First-principles data

| Compound | Symmetry | Functional | Bulk elastic modulus [GPa] |
|---|---|---|---|
| NaBa<sub>2</sub>O<sub>6</sub>At | Fm-3m | PBEsol | 80 |
| Ta<sub>5</sub>Mo<sub>4</sub>Pt | P4/mmm | EAM (force field) | 209 |
| Ag<sub>2</sub>Au<sub>3</sub>Sn | C2 | PET-OMat-S (machine-learned potential) | 102 |
| MnFe<sub>2</sub>Ni | I4/mmm | MEAM (force field) | 157 |
| RhBi<sub>4</sub> | P4/nbm | PBEsol | 70 |
| Sr<sub>6</sub>Sb<sub>3</sub>O<sub>2</sub> | I4/mmm | MACE-MPA-0 (machine-learned potential) | 36 |
| KCuH<sub>2</sub> | I-42d | r2SCAN | 37 |
| TaNb2Se3 | R32 | PBEsol | 171 |